{"compound": "4H-SiC", "space_group": "P63mc", "system": "Ag on Si's site, in its lowest form at each charge", "method": "HSE06", "remark": "not checked against measurements", "CTL (+1/0) referenced to the valence band edge, cell volume changed hydrostatically by -1.5% [eV]": 0.399, "CTL (+1/0) referenced to the valence band edge, cell volume changed hydrostatically by +1.5% [eV]": 0.372, "defect level E(+1/0) − Ev, (001) biaxial strain of -2% [eV]": 0.406, "defect level E(+1/0) − Ev, (001) biaxial strain of +2% [eV]": 0.225, "(+1/0) charge transition level above the VBM at -1% strain under uniaxial stress along [100], most favorable defect orientation [eV]": 0.372, "(+1/0) charge transition level above the VBM at +1% strain under uniaxial stress along [100], most favorable defect orientation [eV]": 0.373}